Pt2B(101) [Pnnm]
functional: r²SCAN
work function: 5.47 eV

SrCu4As3(113) [P4/mmm]
functional: r²SCAN
work function: 3.96 eV

IrTe3 [P21/c], (102) surface
functional: r²SCAN+rVV10
work function: 4.78 eV

MgB2C2(100) [Pbcn]
functional: r²SCAN
work function: 2.66 eV

HfTaNi(100) [P4/mbm], spin polarisation off
functional: r²SCAN
work function: 3.92 eV

YW4C4(130) [I4/m]
functional: r²SCAN
work function: 3.92 eV

Ir6Bi5S2(0001) [R-3m]
functional: r²SCAN
work function: 4.13 eV

Sr2AlRhO6(110) [Fm-3m]
functional: r²SCAN
work function: 5.72 eV

NiCuAl4 [P4/mmm], (001) surface, no spin
functional: r²SCAN
work function: 4.04 eV

Ta2MoO6(110) [P42/mnm]
functional: r²SCAN
work function: 4.17 eV

InSn [P4/mmm], (100) surface
functional: r²SCAN+rVV10
work function: 4.07 eV

TaNbSi4P8 [Pm], (001) surface
functional: r²SCAN+D4
work function: 5.45 eV

SrIn2As2 [P63/mmc], (10-10) surface
functional: r²SCAN+rVV10
work function: 3.40 eV

ReMn2B(010) [Cmcm]
functional: r²SCAN
work function: 4.44 eV

Y3GeS2(11-22) [P3112]
functional: r²SCAN
work function: 2.99 eV

Tc3Ge(0001) [P63/mmc]
functional: r²SCAN
work function: 4.60 eV

Ti4C3S(0001) [P63/mmc]
functional: r²SCAN
work function: 5.20 eV

HoScHg(201) [Pnma]
functional: r²SCAN
work function: 3.30 eV

MnIn [P4/mmm], (100) surface
functional: r²SCAN
work function: 3.87 eV

CoRu3Sb9Te3(10-11) [R-3], spin polarisation off
functional: r²SCAN
work function: 4.71 eV

CoAsTe(110) [Pmn21], spin polarisation off
functional: r²SCAN+rVV10
work function: 4.77 eV

LiPtGa(10-10) [P-3m1]
functional: PBEsol
work function: 2.84 eV

YSiF [P4/nmm], (100) surface
functional: r²SCAN
work function: 3.06 eV

Pt2Ga(210) [Fm-3m]
functional: r²SCAN
work function: 4.98 eV

Ni2BeSi [Fm-3m], (211) surface, no spin
functional: r²SCAN
work function: 4.75 eV

Sn2AsTe(10-17) [R-3m]
functional: r²SCAN+rVV10
work function: 4.56 eV

CsCu4S3(101) [P4/mmm]
functional: r²SCAN+rVV10
work function: 3.71 eV

MgBeBN [P63/mmc], (0001) surface
functional: r²SCAN
work function: 2.70 eV

Th3As4(110) [P4/nmm]
functional: r²SCAN
work function: 3.26 eV

Rh2Te [Fm-3m], (111) surface
functional: PBEsol
work function: 4.58 eV

ordered W0.5Mo0.5Si2(101) [P4/mmm]
functional: r²SCAN
work function: 5.10 eV

Ti3V2Sn3(0001) [P63/mcm]
functional: r²SCAN
work function: 4.08 eV